First-principles data

MoHf4C5 in R-3m, No. 166, neutral vacancy on the carbon sublattice (V_C) (site 2 of 3), periodic cell with 30 atoms by HSE06 hybrid DFT → density of states within about 0.4 eV of the Fermi energy 0.225 states/eV per atom
Pd7V in I4/mmm, No. 139 by DFT (PBEsol) → c33 278.6 GPa, c44 108.6 GPa, Hill-averaged Poisson ratio 0.332, aggregate compressional wave velocity VP 5.239 km/s, shear sound speed (polycrystalline) 2.625 km/s, θD from elastic constants 361.2 K
H2InAsO5 in P-1, No. 2, zinc-for-indium substitution (Zn_In), 1 in every 4 substituted by GW (G₀W₀@r2SCAN) → theoretical E_gap (HOMO-LUMO) 2.686 eV
Co5Cr (010) surface in Cm, No. 8, 7.4 Å thick film by r2SCAN meta-GGA (remark: doubtful: the cells may be in different spin or electronic states, so their differences needn't come from the stated change) → surface energy per unit area 2.33 J m-2
MoPd4 in R-3m, (10-11) surface, 9.5 Å film by DFT (PBEsol) → theoretical VBM–CBM gap 0.00 eV
Sn2In3Au4Sb in P3m1, No. 156, neutral vacancy on the tin sublattice (V_Sn) (4-fold site), 30-atom supercell, referenced to the pure elements by r2SCAN meta-GGA → formation energy 0.61 eV
HgCdMg2Se4 in P1, No. 1 by r2SCAN-L → theoretical largest gap near EF 1.247 eV, theoretical E_gap (HOMO-LUMO) 1.247 eV
Mo2Nb2Zr, (001)-cut slab, around 9 Å in thickness, indices relative to the ordered structure's axes, outermost Mo exchanged for W by HSE06 hybrid DFT → work function 4.67 eV
AlCo2Si in Fm-3m, No. 225 by HSE06 hybrid DFT → magnetization M 0.36 μB per atom
L12 Ru3Nb in Pm-3m, No. 221 by HSE06 hybrid DFT → density of states within about 0.4 eV of the Fermi energy 0.891 states/eV per atom
Ga3InN2Sb2 (010) surface in Cm, No. 8, 7.6 Å thick film by DFT (PBEsol) → theoretical direct band gap 0.750 eV
AlCu2Hf in P6_3/mmc, No. 194, germanium-for-aluminum substitution (Ge_Al), 1 in every 8 substituted by DFT (PBEsol) → substitution energy 0.11 eV
A15 PdV3 by optB88-vdW → density of states within about 0.4 eV of the Fermi energy 1.375 states/eV per atom
Cr5KS8 in C2/m, No. 12, neutral vacancy on the sulfur sublattice (V_S) (site 1 of 4), periodic cell with 28 atoms by DFT (PBEsol) (remark: not the ground state) → cell spin magnetic moment 30 Bohr magnetons, maximum site-projected spin moment 2.788 Bohr magnetons
InAlMgTe4 in Ama2, No. 40 by HSE06 hybrid DFT → ΔEf -0.64 eV/atom
MgAg2SnSe4 in I-4, Pb substituting for Sn, 1 in 4 by B1WC → theoretical E_gap (HOMO-LUMO) 0.903 eV